Calculations on monoclinic Hf0.75Zr0.25O2, space group P21/c, doped with scandium (12.5% of cation sites) and containing 3.12% compensating oxygen vacancies (relaxed lattice parameters and positions (zero stress), one Hf21Zr7Sc4O62 SQS, no configurational averaging) with DFT (LDA) (remark: not checked against measurements) yield an orientationally averaged ε_∞ of 4.96.
Calculations on tetragonal (P42/nmc) HfO2 with Ca on 3.12% of the cation sites, compensating vacancies on 1.56% of the O sites and uncompensated vacancies on 1.56% of the O sites (stress-free, one quasi-random Hf31CaO62 cell) with DFT (PBEsol) (remark: not checked against measurements; the tetragonal cell is distorted, and is tetragonal only on average) yield an orientationally averaged ε_∞ of 5.25.
Calculations on Si-Sn co-doped m-HfO2 (P21/c), 6.25 cat% Si and 6.25 cat% Sn (relaxed lattice parameters and positions (zero stress), one Hf28Si2Sn2O64 SQS, no configurational averaging) with r2SCAN+rVV10 (remark: not checked against measurements) yield an orientationally averaged ε_∞ of 4.48.
Calculations on tetragonal (P42/nmc) ZrO2 with N on 3.12% of the anion sites and Cl on 3.12% of the anion sites (stress-free, Zr32O60N2Cl2 cell) with DFT (LDA) (remark: not checked against measurements; the tetragonal cell is distorted, and is tetragonal only on average) yield an orientationally averaged ε_∞ of 5.68.
With DFT (r2SCAN), we obtain for Y,Cl-codoped monoclinic ZrO2 (P21/c) with Y on 6.25% of cation sites and Cl on 3.12% of anion sites (relaxed lattice parameters and positions (zero stress), one Zr30Y2O62Cl2 SQS, no configurational averaging) (remark: not checked against measurements) an orientationally averaged ε_∞ of 4.88.
Calculations on polar orthorhombic (Pca21) HfO2 with Pr on 18.8% of the cation sites and compensating vacancies on 4.69% of the O sites (stress-free, one quasi-random Hf26Pr6O61 cell) with DFT (r2SCAN) (remark: not checked against measurements; the polar phase is strongly distorted) yield an orientationally averaged ε_∞ of 4.58.
With r2SCAN+rVV10, we obtain for monoclinic Hf0.75Zr0.25O2, space group P21/c, doped with calcium (6.25% of cation sites) and containing 3.12% compensating oxygen vacancies (relaxed lattice parameters and positions (zero stress), one Hf23Zr7Ca2O62 SQS, no configurational averaging) (remark: not checked against measurements) an orientationally averaged ε_∞ of 4.53.
With DFT (r2SCAN), we obtain for the polar Pca2₁ phase of Hf0.5Zr0.5O2 with 12.5 cat.% Sc and 6.25 cat.% Mo (relaxed lattice parameters and positions (zero stress), one Hf13Zr13Sc4Mo2O64 SQS, no configurational averaging) (remark: not checked against measurements) an orientationally averaged ε_∞ of 5.04.